Computed values

When C15 ZrMo<sub>2</sub> (Fd-3m) (biaxially strained by +1.6% in the (001) plane) is calculated with DFT-r2SCAN, the density of states within about 0.2 eV of the Fermi energy is 0.525 states/eV per atom, the elastic strain energy is 7.016 meV per atom and the mean in-plane stress σ<sub>∥</sub> (positive = tensile) is 3.672 GPa.

When rhombohedral NaAu<sub>4</sub>Sb<sub>2</sub> (R-3m) is calculated with PET-OMAD-S (machine-learned potential), the formation energy from the elements is -0.09 eV per atom.

When rhombohedral Bi<sub>3</sub>AlO<sub>6</sub> (R3) (biaxially strained by +3% in the (0001) plane, cell otherwise fixed) is calculated with PBE0@PBE, the calculated E<sub>gap</sub> is 4.09 eV.

We ran HSEsol+SOC on rhombohedral ScAlN<sub>2</sub> (R-3m) and found that its calculated direct band gap is 3.854 eV.

We ran DFT-PBE on orthorhombic InAl<sub>5</sub>P<sub>6</sub> (Pmm2) (lattice parameters set to InAl<sub>5</sub>As<sub>6</sub> values) and found that its conduction-band effective mass is 0.35 m0.

When monoclinic NbVO<sub>5</sub> (Cm) (biaxially strained by +3% in the (001) plane) is calculated with LAK, the harmonic average of the effective mass of holes over crystal directions is 2.221 m0.

In the lab, Bi2O3 (β, tetragonal, P-421c) shows a band gap of 2.58 eV. We ran DFT-HSE06 on Bi2O3 (P-3m1) and found that its calculated direct band gap is 2.441 eV.

Experimentally, C (Fd-3m) has a Poisson's ratio of 0.069 (diamond, CVD diamond), a Vickers hardness of 96 GPa (diamond), a longitudinal speed of sound of 18000 m/s, or 18 km/s (diamond), a transverse speed of sound of 12.8 km/s (diamond) and a Debye temperature of 2230 K (diamond). When cubic diamond (carbon) is calculated with DFT-PBE, the ν<sub>VRH</sub> is 0.073, the theoretical Vickers hardness (H<sub>v</sub>, empirical model) is 78.27 GPa, the v<sub>L</sub> (polycrystal) is 17.93 km s⁻¹, the isotropic aggregate V<sub>S</sub> is 12.17 km s⁻¹ and the Θ<sub>D</sub> (elastic) is 2212 K.

We ran RPBE on tetragonal Hg<sub>2</sub>TiSe<sub>4</sub> (I-4) and found that its formation energy from the elements is -0.58 eV per atom.

When trigonal GaAlPSb (P3m1) is calculated with DFT (LDA), the elastic stiffness c33 is 147.3 GPa and the elastic stiffness c44 is 29.47 GPa.

When orthorhombic SiCO<sub>4</sub> (C222<sub>1</sub>) (at 15 gigapascals) is calculated with SevenNet-l3i5 (machine-learned potential), the V/N is 8.8 Å³ per atom.

We ran DFT (LDA) on orthorhombic CoPtCu<sub>2</sub> (Cmmm) (lattice parameters set to CoNiCu<sub>2</sub> values) and found that its density of states within about 0.2 eV of the Fermi energy is 1.033 states/eV per atom, its ⟨v<sub>F</sub>⟩ is 2.991 10⁵ m/s, its spin polarisation near the Fermi level is -61.79 % and its highest spin magnetic moment among all atomic sites is 1.510 Bohr magnetons.

We ran DFT-PBE on orthorhombic Sn<sub>2</sub>SSe (Pmm2) (biaxially strained by -1% in the (001) plane) and found that its longest Sn bond length in the first coordination shell is 3.245 Å and its ε<sub>zz</sub> (z normal to the (001) plane) is 0.879 %.

When KNaNb2O6 (R3) is calculated with vdW-DF2, the calculated E<sub>gap</sub> is 2.37 eV.

We ran DFT-HSE06 on cubic lutetium titanate (Fd-3m) (lattice parameters set to Lu<sub>2</sub>Hf<sub>2</sub>O<sub>7</sub> values) and found that its calculated direct band gap is 4.132 eV.

We ran DFT-r2SCAN on trigonal Ag<sub>2</sub>Cu<sub>7</sub>Sn<sub>2</sub>Bi (P3m1) (remark: doubtful: it includes the strain energy of another functional's geometry) and found that its formation energy from the elements is 0.17 eV per atom.